Computed values

Calculations on a t-ZrO2 (101) slab in vacuum (P42/nmc, 8 cation layers) (clean slab, indexed to a 3.6 × 3.6 × 5.2 Å bulk cell) with r2SCAN+rVV10 (remark: not checked against measurements) yield a bond length averaged over cation layer 1 as counted from each of the two surfaces of 2.161 angstrom, a bond length averaged over cation layer 2 as counted from each of the two surfaces of 2.162 angstrom, a bond length averaged over cation layer 3 as counted from each of the two surfaces of 2.160 angstrom and a bond length averaged over cation layer 4 as counted from each of the two surfaces of 2.158 angstrom. With r2SCAN+rVV10, we obtain for a t-Hf0.5Zr0.5O2 (110) slab in vacuum (P42/nmc, 6 cation layers) (pristine surface, alternating planes of hafnium and zirconium, indexed using lattice parameters 3.6, 3.6 and 5.2 Å) (remark: not checked against measurements; it may have no barrier to the lower form; only metastable) a bond length averaged over cation layer 1 as counted from each of the two surfaces of 2.077 angstrom, a bond length averaged over cation layer 2 as counted from each of the two surfaces of 2.146 angstrom and a bond length averaged over cation layer 3 as counted from each of the two surfaces of 2.149 angstrom. With r2SCAN+rVV10, we obtain for a freestanding (111)-oriented film of R3-phase HfO2 (5 cation layers thick) (indexing cell: 5.1 × 5.1 × 5.1 Å, positive face: added F⁻, negative face: F replacing O, coverage per face: 1 per 44 Å² cell) (remark: not checked against measurements; it may have no barrier to the lower form; only metastable) an average bond length in cation layer 1 from the positive polar surface of 2.105 angstrom, an average bond length in cation layer 2 from the positive polar surface of 2.122 angstrom, an average bond length in cation layer 3 from the positive polar surface of 2.131 angstrom, an average bond length in cation layer 4 from the positive polar surface of 2.124 angstrom and an average bond length in cation layer 5 from the positive polar surface of 2.101 angstrom. Calculations on the 10-cation-layer unsupported (110) slab of anatase TiO2 (space group I41/amd) (nothing adsorbed on either face) with r2SCAN+rVV10 (remark: not checked against measurements) yield a bond length averaged over cation layer 1 as counted from each of the two surfaces of 1.812 angstrom, a bond length averaged over cation layer 2 as counted from each of the two surfaces of 1.958 angstrom, a bond length averaged over cation layer 3 as counted from each of the two surfaces of 1.930 angstrom, a bond length averaged over cation layer 4 as counted from each of the two surfaces of 1.949 angstrom and a bond length averaged over cation layer 5 as counted from each of the two surfaces of 1.942 angstrom.